Calculated properties

crystal & case & functional & remark & shift of the top interface's electron barrier from the stoichiometric interface's [eV] \\
\hline
a shorted capacitor of polar (Pca21) Hf0.5Zr0.5O2 (001) between Mo(110) electrodes & 8 cation planes thick, ordered alloy, bcc Mo strained to fit the film, abrupt single-domain model, polarization counted from cubic fluorite, with 1/2 O removed for each outermost cation at its top interface, polarized away from the top interface & RPBE on r2SCAN+rVV10 geometries & not checked against measurements & -0.13 \\
Pt(111)/w-Al$_{0.67}$Sc$_{0.33}$N(0001)/Pt(111) capacitor in short circuit & 8 cation planes thick, ordered alloy with zigzag chains of the rarer cation, fcc Pt strained to fit the film, abrupt single-domain model, with 1/3 N added for each outermost cation at its top interface, polarized toward the top interface & PBEsol on r2SCAN+rVV10 geometries & not checked against measurements & -0.04 \\
(111)-oriented polar orthorhombic Hf$_{0.5}$Zr$_{0.5}$O$_2$ (space group Pca2_1) between short-circuited (0001)-oriented ruthenium electrodes & 6 cation planes thick, ordered alloy, hcp Ru strained to fit the film, abrupt single-domain model, polarization counted from cubic fluorite, with 1/2 O removed and 1/2 F added for each outermost cation at its top interface, polarized away from the top interface & LDA on r2SCAN+rVV10 geometries & not checked against measurements & -0.21 \\
(001)-oriented polar orthorhombic Hf$_{0.5}$Zr$_{0.5}$O$_2$ (space group Pca2_1) between short-circuited (110)-oriented tungsten electrodes & 8 cation planes thick, ordered alloy, bcc W strained to fit the film, abrupt single-domain model, polarization counted from cubic fluorite, with 1/2 O removed and 1/2 N added for each outermost cation at its top interface, polarized away from the top interface & PBEsol on r2SCAN+rVV10 geometries & not checked against measurements & 0.05 \\